crystal, case, method, mean bond distance of the stretching bonds [Å]
α-cristobalite SiO2(101) slab bearing 4.9 single silanols (≡Si-OH) per square nanometer of surface, "band of the O-H stretch of OH bonded to Hf (the 2nd highest in wavenumber of 3 such; one mode per cell) at the reacting site before the step Hf-O-H* + InMe3 → Hf-O-InMe2* + CH4 (earlier: HfCl4 binds at O-H and loses Cl as HCl, then H2O replaces the grafted group's Cl with OH, releasing HCl (three times)), supercell cross-section 1.6 nm²", PBEsol, 0.969